Computed values

| Compound | Space group | Case | Method | Remark | Mean density of states in a window of roughly ±0.2 eV centred on EF [states/eV per atom] |
|---|---|---|---|---|---|
| Sn3YLa4(1 0 1) surface | I4/mcm | 13.9 Å film | DFT (PBEsol) | - | 1.171 |
| Bi2SnHg(1 1 0) surface | Fm-3m | 13.5 Å film | MGGAC | doubtful | 0.428 |
| Au6SrGe(10-10) surface | R-3m | 9.9 Å film | HSE06 hybrid DFT | - | 0.262 |
| Pd2LaBaSb2(11-20) surface | P-3m1 | 9.1 Å film | WC | doubtful | 0.610 |